Computed values

tetragonal PbPt5Si (space group P4/mmm) by isotropic Eliashberg theory in r2SCAN -> T_c (iso. Eliashberg, r2SCAN) 0.0 K
Tc6RuRh (space group P-6m2) by isotropic Eliashberg theory in r2SCAN -> T_c (iso. Eliashberg, r2SCAN) 7.2 K
hexagonal Ge2Hf3Rh3Si (space group P-62m) by isotropic Eliashberg theory in r2SCAN -> T_c (iso. Eliashberg, r2SCAN) 5.3 K
CaIn2 (space group P63/mmc) by isotropic Eliashberg theory in r2SCAN -> T_c (iso. Eliashberg, r2SCAN) 0.0 K
cubic PZr (space group Fm-3m) by isotropic Eliashberg theory in r2SCAN -> T_c (iso. Eliashberg, r2SCAN) 5.9 K
Ti2InC (space group P63/mmc) by isotropic Eliashberg theory in r2SCAN -> T_c (iso. Eliashberg, r2SCAN) 0.0 K; vs experiment: superconducting temperature = 3.1 K
orthorhombic Al2Nb5WZr4 (space group Amm2) by isotropic Eliashberg theory in r2SCAN -> T_c (iso. Eliashberg, r2SCAN) 18.8 K
YMgPb (space group I4/mmm) by isotropic Eliashberg theory in r2SCAN -> T_c (iso. Eliashberg, r2SCAN) 0.0 K
tetragonal Ca2H5Rh2 (space group P4/mmm) by isotropic Eliashberg theory in r2SCAN -> T_c (iso. Eliashberg, r2SCAN) 0.0 K
hexagonal AuCdLa (space group P-62m) by isotropic Eliashberg theory in r2SCAN -> T_c (iso. Eliashberg, r2SCAN) 1.2 K
orthorhombic Al2B4Sc (space group Immm) by isotropic Eliashberg theory in r2SCAN -> T_c (iso. Eliashberg, r2SCAN) 0.0 K
MgTiRhIr (space group F-43m) by isotropic Eliashberg theory in r2SCAN -> T_c (iso. Eliashberg, r2SCAN) 0.0 K
trigonal Ac3Ir (space group P-3m1) by isotropic Eliashberg theory in r2SCAN -> T_c (iso. Eliashberg, r2SCAN) 1.6 K
TiCuP (space group Pnma) by isotropic Eliashberg theory in r2SCAN -> T_c (iso. Eliashberg, r2SCAN) 0.0 K
cubic GaMg3N (space group Pm-3m) by isotropic Eliashberg theory in r2SCAN -> T_c (iso. Eliashberg, r2SCAN) 0.0 K
LiAgB2 (space group R3m) by isotropic Eliashberg theory in r2SCAN -> T_c (iso. Eliashberg, r2SCAN) 20.0 K